Simulation summary

PBE gives a substitutional Ir impurity at the Pt site (IrPt) (4-fold site) in LaPt2GeSi (P4/nmm) (Ir doping level: 12.5%) an electronic density of states near the Fermi level (within about 0.4 eV) of 0.519 states/eV per atom.

PBE predicts that HfZr6C2N5 (P1) has a length of lattice vector a of 3.270 Å, a cell length b of 7.309 Å and a length of lattice vector c of 8.000 Å.

PET-MAD-S 1.6 (machine-learned potential) gives SnPbSi6C4Ge4 (Pm) a volume of 17 Å^3/atom.

PBE+D3(BJ) predicts that MoSSe (Pm) has a length of lattice vector a of 5.558 Å, a cell length b of 3.211 Å, a length of lattice vector c of 12.41 Å, a mass per unit volume of 6.205 g/cm^3, an average nearest-neighbour interatomic distance of 2.441 Å and a lattice parameter β (conventional cell) of 90.00 deg.

HSE06 predicts that anti-CdCl2-type cesium oxide has a computed energy gap of 1.9 eV. Experiment gives Cs2O (R-3m) a band gap of 2.0 eV (approximate).

PBEsol predicts that the (010) surface of NbW2Mo3 (Amm2) (9.0 Å film) has a computed energy gap of 0.0 eV.

PBE predicts that TiNbGe2Si2(100) (C2) (6.4 Å thick) (remark: doubtful: the k-mesh, or the interpolation on it, may be too coarse) has an electronic density of states near the Fermi level (within about 0.2 eV) of 0.562 states/eV per atom.

PBEsol gives ordered Mg0.5Zn0.5Se (R-3m) a formation enthalpy of -0.8 eV/atom.

PBEsol gives PtPdSe4 (P21/c) a computed minimum direct band gap of 0.475 eV.

SevenNet-l3i5 (machine-learned potential) predicts that a neutral P vacancy (next to 3 Al and 1 Ga) in Ga2AlP3 (P3m1) (24-atom cell, from the pure elements) has a defect formation energy of 3.7 eV.

PBE predicts that W2MoGe3Si3(010) (Cm) (4.6 Å thick) has an electronic density of states near the Fermi level (within about 0.2 eV) of 0.611 states/eV per atom.

PBE gives ordered Sn0.25Si0.25Ge0.5 (P-4m2) a volume of 26 Å^3/atom.

PBE gives a 2D slab of Al5GaSe3S3 (remark: doubtful) an ionisation energy of 5.8 eV.

PBE+D3(BJ) gives a substitutional P impurity at the Se site (PSe) (site 1 of 2) in Ga4TeSe2S (P3m1) (sublattice concentration 1/8) a computed gap between the highest occupied and lowest unoccupied levels of 0.000 eV.

r2SCAN predicts that the (110) face of diamond (carbon) (H-terminated 13.8 Å slab) has an ionisation energy of 3.0 eV.

HSE06@PBE predicts that Na2ZnHfO4(010) (C2/m) (7.8 Å thick) has a CBM depth below vacuum of 2.2 eV.

r2SCAN gives ordered Ga0.5Al0.5Bi(11-20) (P3m1) (11.2 Å thick) a surface energy of 0.4 J/m2.

PBE+D3(BJ) gives a 2D slab of 1T-hafnium disulfide (P-3m1) (1-layer-thick film) an average nearest-neighbour interatomic distance of 2.547 Å, a vertical distance between the top and bottom atoms of 2.917 Å and a length of lattice vector a of 3.616 Å.

PBE gives a substitutional vanadium impurity at the Zn site in MgHgZn2Te4 (P-4m2) (sublattice concentration 1/8) (remark: doubtful: the k-mesh, or the interpolation on it, may be too coarse) a total magnetic moment per cell of 2.924 Bohr magnetons.

PET-OMAD-S+D3(BJ) (machine-learned potential) gives ScSbSe2Te (R3m) a formation enthalpy of -0.9 eV/atom.

optB88-vdW predicts that a 2D slab of tantalum diselenide (P63/mmc) (thickness of 4 layers) has an energy of cleavage of 0.4 J/m2.

PBE gives ferroelectric lithium niobate an arithmetic mean of the Voigt and Reuss shear moduli of 56.79 GPa, an E_VRH of 144.2 GPa, an elastic modulus C11 of 185.1 GPa, an elastic modulus C12 of 58.05 GPa, an elastic modulus C13 of 60.19 GPa and an elastic modulus C33 of 216.1 GPa. In experiments on LiNbO3 (R3c), the shear modulus is 68 GPa, the Young's modulus is 170 GPa, the C11 is 203 GPa (trigonal, 298 K), the C12 is 53 GPa (single crystal), the C13 is 75 GPa (trigonal, single crystal, 293 K, ultrasonic) and the C33 is 242.4 GPa (single crystal).

PBE+D3 gives ordered HgSe0.5Te0.5(11-20) (R3m) (9.0 Å thick) (remark: doubtful: it includes the strain energy of another functional's geometry) a surface energy of 0.3 J/m2.

revPBE predicts that a thin (001)-oriented layer of rubidium borohydride (film thickness ~10 Å, plane indexed on the ordered lattice, Cl replacing the outermost H atoms) has a CBM depth below vacuum of 2.5 eV.